Simulation summary

According to r²SCAN ΔSCF, a tellurium–indium defect pair (TeSi–InSi) in diamond cubic Si [Fd3̄m, cubic] (charge +1, atom: Te with 3 Si at 2.59 Å and 1 In at 2.85 Å, part of the defect) (remark: such values missed their lab check, which had only other elements; one k-point can split like atoms by about 0.3 eV) has a ΔEB(Te 3d) relative to Te_Si (q = +2) of -0.68 eV, an initial-state Te 3d binding-energy shift with respect to the Te_Si defect with charge +2 of -0.75 eV and a final-state contribution to the Te 3d core-level shift relative to Te on the Si site in charge state +2 of 0.07 eV.